## short-circuited W/o-Hf0.5Zr0.5O2/W heterostructure (polar Pca2_1 phase, all layers (001)-oriented), 8 cation planes thick, ordered alloy, bcc W strained to fit the film, abrupt single-domain model, polarization counted from cubic fluorite, at the interface that the polarization points away from
r2SCAN+rVV10 results
remark: not checked against measurements; the electrode is strained by up to 5.2%
areal density of contacts between oxygen in the film and tungsten in the electrode: 15.1 per nm²
closest O(film)···W(electrode) contact: 2.04 angstrom
interatomic distance averaged over O(film)···W(electrode) contacts: 2.19 angstrom
areal density of contacts between hafnium in the film and tungsten in the electrode: 9.5 per nm²
closest Hf(film)···W(electrode) contact: 2.90 angstrom
interatomic distance averaged over Hf(film)···W(electrode) contacts: 3.52 angstrom